[BEEF-vdW on rescaled rev-vdW-DF2 geometries] C in-diffusion at Ni/Si-terminated NiSi(111), axes b < a < c, 1.3 C atoms/nm², from its most stable site on the surface to that up to 2.15 Å deep (remark: not checked against measurements; the saddle leads to a state with a displaced host atom): overall activation barrier E_a (not ZPE-corrected) = 1.77 eV